Simulation summary

HBr adsorbate on hexagonal La2O3(0001) bearing 10.0 OH per nm² from hydroxylation, coverage 0.83 per nm², intact
functional: HSE06-D3//r²SCAN+rVV10
remark: not checked against measurements; one of several forms of this termination; the surface is metastable, as it has a lower form; at best metastable, as a reacted form is lower in r2SCAN+rVV10
ΔE_ads (negative means binding): -0.38 eV

amorphous multicomponent oxide with In, Ga and Zn cations in a mole ratio of 4:1:1, In atom (neighbours O at 2.11, 2.17, 2.25, 2.25 and 2.38 Å; H at 1.87 Å; nearest metal In at 3.23 Å; 1.8 Å from the defect) at an O vacancy holding one H (charge -1; as H on metal; the missing O was bonded to 4 In; nearest metals In at 1.8 Å, In at 2.0 Å, In at 2.6 Å, In at 2.8 Å and In at 3.4 Å)
functional: DFT-r2SCAN
remark: not checked against measurements; a learned potential made the glass; it may ionize in a larger cell; metals trap two of the electrons, and in HSE06 such forms are almost never as stable as charge +1; without the cell's charged background, about 0.2 eV higher per unit of positive charge; with the core hole its sign may differ
In 1s binding energy shift without final-state effects, relative to the In average in the defect-free film: 0.41 eV
In 1s binding energy shift in the initial-state approximation, relative to the same atom without the defect: 0.06 eV

phosphorus at the coincidence-lattice interface of iridium (111) with the titanium-terminated (111) face of TiN, one solute atom per 1.02 nm², matched at 16:13 surface cells, rotated by 13.9°, TiN strained by 0.8% and 0.8%
functional: RPBE
remark: the same calculation in r2SCAN missed its lab check; an idealized interface, with no sites tried inside the TiN; the conductor would break within itself first
Rice-Wang ΔW_sep per solute, solute retained on the cleaved TiN surface (< 0 embrittling): -2.33 eV

solid Ga2(C4H11N2)2(Me)4 (C4H11N2 has SMILES CC(C)(C)N[NH-]), molecular crystal, space group Pca21, 4 formula units per primitive cell, an ordered model of a disordered crystal
functional: rev-vdW-DF2
ρ: 1.396 g cm⁻³
shortest of the three unit-cell edge lengths: 6.364 Å
lattice constant along the cell axis of intermediate length: 11.586 Å
longest unit-cell edge: 24.127 Å

adsorbate-free Ge(100) with p(2×2) dimer buckling, GeH4 adsorbed, 1.28 nm² cell
functional: transition-state theory on optB88-vdW//r²SCAN+rVV10
remark: not checked against measurements
kB T² d ln k_des/dT for molecular desorption at 250 °C: 0.26 eV
log10 of the rate coefficient for molecular desorption in s⁻¹ at 150 °C: 11.4
log10 of the rate coefficient for molecular desorption in s⁻¹ at 250 °C: 12.0
log10 of the rate coefficient for molecular desorption in s⁻¹ at 350 °C: 12.4
log10 of the rate coefficient for molecular desorption in s⁻¹ at 450 °C: 12.6

sapphire (alumina), O vacancy, charge +2, no free-carrier scattering, 1e20 defects/cm³
functional: HSE06 (partly with r²SCAN force constants) + T-matrix and Boltzmann transport
remark: the same calculation in r2SCAN missed its lab check on dopants that give free carriers; the defect's scattering is probably a little low; a lower structure may have been missed; this charge state may not be the stable one
lattice thermal conductivity perpendicular to the c axis at 300 K: 30.8 W/m-K
κph(300 K) along c: 31.8 W/m-K

a-InGaZnO4 (low density, 5.24 g/cc), O atom (bonded to 1 In, 1 Ga and 1 Zn at 1.83 to 2.08 Å), defect-free, quenched sample 1
functional: r²SCAN with semicore states
remark: such values missed their lab check; a learned potential made the glass
¹⁷O QCC (C_Q): 5.04 MHz

formation of OH* and adsorbed atomic carbon from COH* on ruthenium (0001) precovered with O at an areal density of 9.8 at./nm², 1.02 nm² cell
functional: harmonic transition-state theory on optB88-vdW//rev-vdW-DF2
remark: the same calculation in rev-vdW-DF2 missed its lab check on clean surfaces' barriers; the barrier may be too high, as the path starts above the reactants' lowest state
log₁₀ of the forward rate constant kf (s⁻¹) at 200 °C: -9.9
log₁₀ of the forward rate constant kf (s⁻¹) at 300 °C: -5.9
log₁₀ of the forward rate constant kf (s⁻¹) at 400 °C: -3.0
log10 of the reverse rate constant in s⁻¹ at 300 °C, per site at unit coverages: 3.7

dissociative electron capture by gaseous Nb(SiH3)F4 to form the NbF4⁻ anion and neutral SiH3
functional: PBE0-D3(BJ)//ωB97X-D3(BJ)
remark: not checked against measurements
thermochemical threshold Eth(0 K): 0.36 eV

amorphous multicomponent oxide with In, Ga and Zn cations in a mole ratio of 1:1:2, O atom (bonded to 1 In, 1 Ga and 1 Zn at 1.82 to 2.16 Å), defect-free, quenched sample 1
functional: LAK on r²SCAN geometries
remark: such values missed their lab check; a learned potential made the glass; the sign means little, as η is near 1
¹⁷O QCC (C_Q): -4.28 MHz

Ni3Al [Pm-3m], O trapped at a vacancy of Ni, O next to 4 Ni, including the vacancy's formation, O taken from H2O with release of H2, removed Ni referred to the pure element
functional: r²SCAN+rVV10 on rescaled r²SCAN geometries
remark: not checked against measurements; run without spin, though r2SCAN would give the crystal moments
dissolution energy neglecting zero-point vibrations: 2.47 eV
zero-point-corrected dissolution energy (zero-point term from r²SCAN): 2.23 eV

V_O + 2 H near the a-SiO2/a-InGaZnO4 interface, 0.8 Å into the amorphous InGaZnO4 from interface 1
functional: DFT-HSE06
remark: one site in one model; the passivant doesn't stay bonded at the defect
total spin magnetisation in charge state +2: 0.00 μB

gaseous iPr-fmd, name: the neutral radical of the N,N'-diisopropylformamidinato ligand
functional: ωB97X-D3(BJ)
max Hirshfeld ρ_spin on one CH3 group: 0.04
lowest integrated Hirshfeld spin density on a single CH group: -0.08
max Hirshfeld ρ_spin on one CH group: 0.03
minimum Hirshfeld spin population on any N atom: 0.42
highest Hirshfeld spin population among the nitrogen atoms: 0.50

amorphous WO3 with 4.1 × 10¹⁴ OH/cm² (model of W native oxide), reaction O-H* + butanal → O-(butanal·H)*, 1.46 nm² cell
functional: r²SCAN+rVV10
remark: one patch of a glass that a learned potential made
transition-state Bader charge of the reacting H atom: 0.66 e
transition-state Bader charge of the reacting C atom: 0.95 e

Cu interstitial in a-WO3, Fermi level at mid-gap
functional: DD-PBE0 on r²SCAN geometries
remark: not checked against measurements; a learned potential made the glass
stable charge state q: 2 e

aqueous cleavage of the Si-O bond of Si(OPO(OH)2)(OSiH3)2-OSiH3 (a cluster model of SiO2) by F⁻, 3 further explicit waters, etchant at 1 mol/L, associative path
functional: r²SCAN-D4/SMD//B3LYP-D4
remark: this method missed its lab check; the change with temperature is unreliable
log10 of the pseudo-first-order Eyring rate constant per bond in s⁻¹ at 80 °C and 1 mol/L etchant: 9.7

CF3C(O)O(ads) → CF3CO(ads) + O(ads) on the Ir(111) surface
functional: optB88-vdW//rev-vdW-DF2
remark: the same calculation in rev-vdW-DF2 missed its lab check
barrier height from the adsorbed reactant to the transition state: 1.22 eV

gaseous MoOBr2⁻, doublet, anion of: dibromooxomolybdenum
functional: ωB97X-D3(BJ)
Mo–O interatomic distance: 1.654 Å
distance between the central Mo atom and a coordinating Br atom: 2.483 Å
Br-Mo-Br bond angle: 123 deg
angle subtended at Mo by Br and O: 118 deg

H/Si(001)-(2×1) (fully covered apart from the reacting sites), band of the symmetric Ge-H stretch of GeH3 bonded to Ge (one mode per cell) at the reacting site after the step Ge2H6(g) → GeH3* + GeH3* (at neighbouring atoms of two dimers in one row (bare Si and bare Ge)), 2.4 nm² cell
functional: r²SCAN+rVV10
remark: the product may have lower forms
mean length of the bonds involved in the stretch: 1.529 Å
axial component of the bond's Cartesian interatomic force constant: 15.7 eV/Å²

bare (001) surface of C54-TiSi2, intact adsorbed CF3COOH, coverage 0.64 per nm²
functional: r²SCAN on r²SCAN+rVV10 geometries
remark: the thin slab distorts; the surface is metastable, as it has a lower form
work function after adsorption: 3.85 eV

one K interstitial in porous carbon-doped oxide (SiCOH) with a methyl-to-Si ratio of 2/3, charge +1, mean over cells
functional: DFT-r2SCAN
remark: the glass is a bond-switching model
q_Bader(K) at the migration saddle: 0.94 e
total spin moment at the transition state (TS) of the hop: 0 μB
minimum K–neighbour separation at the saddle point of the migration path: 2.67 Å
distortion energy of the amorphous matrix at the saddle point for migration: 0.31 eV

polar Pca2₁ phase of HfO2 with 3.12 cat.% Ba and compensating vacancies on 1.56% of O sites, (111) film at +1% biaxial strain, one quasi-random Hf31BaO63 cell, uniform polarization reversal with the polar and spacer layers swapping roles
functional: r²SCAN+rVV10
remark: not checked against measurements
polarization switching barrier: 83.2 meV per formula unit
end-point energy difference of the switching path (final minus initial) at fixed dopant arrangement: 24.9 meV per formula unit
c-axis spontaneous polarization, half the polarization change on switching: 47.7 μC cm⁻²
Ps along the film normal: 27.4 μC cm⁻²

gaseous TiH3⁺, triplet, rearranged, cation of: titanium trihydride
functional: r²SCAN-D4//ωB97X-D3(BJ)
remark: the singlet is spin-contaminated, so the true gap is probably about twice this
singlet energy relative to the triplet (without ZPE): 0.59 eV

bare GaAs(110) surface, reaction Al (adatom) + Ga (top layer) → Al (top layer) + Ga (adatom) (an adatom's exchange into the top layer), 1.35 nm² cell
functional: RPBE//r²SCAN+rVV10
remark: not checked against measurements
ΔE‡: 0.81 eV
reverse barrier relative to an intermediate state: 1.41 eV

trigonal Al3Ni2 [P-3m1], one O atom captured by the Ni monovacancy, O next to 4 Al
functional: DFT-r2SCAN
minimum O-Al distance: 1.81 Å
off-centre distance of oxygen from the closest ideal nickel site (vacated): 1.25 Å

interstitial-type O defect near the boundary of non-crystalline HfO2 on non-crystalline InGaZn4O7, 0.5 Å into the amorphous InGaZn4O7 from interface 1, bonded to 1 Ga + 1 Hf + 1 O at charge 0, bonded to 1 Ga + 1 Hf + 2 Zn at charge -2
functional: TASK
remark: one site in one model; a metastable level in HSE06; the glass itself may hold the carrier; the same calculation in HSE06 missed its lab check
(0/-1) charge transition level above the VBM of amorphous InGaZn4O7: 0.95 eV
(-1/-2) charge transition level above the VBM of amorphous InGaZn4O7: 0.87 eV

N on O's site in amorphous In-Zn oxide (In:Zn = 1:2), charge -1, as a nitride ion, with N bonded to Zn at 1.89 Å, Zn at 1.98 Å, Zn at 2.00 Å, In at 2.21 Å
functional: DFT-r2SCAN
remark: a learned potential made the glass
highest harmonic LVM wavenumber of the defect in a rigid host: 606 cm^-1
Bader charge on that N atom: -1.54 e

e + ReF6 → F + ReF5+ + 2e (dissociative ionization, gas phase)
functional: r²SCAN-D4//ωB97X-D3(BJ)
remark: not checked against measurements
thermochemical threshold Eth(0 K): 14.33 eV

bare Mo(110) surface, C atom (bonded to 3 H and N; one of 2 alike) of intact adsorbed HNMe2, coverage 0.89 per nm²
functional: r²SCAN ΔSCF on r²SCAN+rVV10 geometries
remark: not checked against measurements
core-level C 1s binding-energy shift (relative to C bonded to 3 H and N in gaseous HNMe2, after adding the adsorbate-free surface's work function): -0.88 eV
initial-state part of the C 1s shift (relative to C bonded to 3 H and N in gaseous HNMe2, after adding the adsorbate-free surface's work function): 1.66 eV
final-state (screening) part of the C 1s shift (relative to C bonded to 3 H and N in gaseous HNMe2, after adding the adsorbate-free surface's work function): -2.54 eV

copper–tin neutral-atom pair in isolation, lowest electronic state found, spin-unrestricted
functional: scalar-relativistic r²SCAN
net number of unpaired spins at a separation of 0.3 Å: 1
net number of unpaired spins at a separation of 0.35 Å: 1
net number of unpaired spins at a separation of 0.4 Å: 1
net number of unpaired spins at a separation of 0.45 Å: 1
net number of unpaired spins at a separation of 0.5 Å: 1
net number of unpaired spins at a separation of 0.6 Å: 1

gas-phase formation of Nb(SiH3)Cl4 and SiH3Cl from NbCl5 and Si2H6 by silylation
functional: PBE0-D3(BJ) on a saddle from the learned potential OrbMol-v2
remark: not checked against measurements; DFT didn't confirm this saddle
electronic energy of the singlet transition state relative to the separated reactants: 102.7 kJ mol⁻¹

transition state of the gas-phase silylation Ti(N(CH3)2)3Cp + Si2H6 → Ti(N(CH3)2)2(SiH3)Cp + SiH3N(CH3)2, singlet path
functional: ωB97X-D3(BJ)
breaking titanium–nitrogen bond distance: 2.36 Å
order of the breaking titanium-nitrogen bond from Mayer analysis: 0.34
length of the breaking Si–Si bond: 2.63 Å
Mayer BO (Si-Si, breaking): 0.52
forming Ti–Si bond length: 2.83 Å
MBO of the forming Ti–Si bond: 0.55